Formula & Symmetry & Theory & Result \\
\hline
rhombohedral BaPtF6 (barium hexafluoridoplatinate(IV)) & R-3 & DFT-PBE & total magnetic moment per atom 0.00 μB per atom \\
rhombohedral TlTaS3 & R-3 & r2SCAN+rVV10 & bulk modulus 39 GPa \\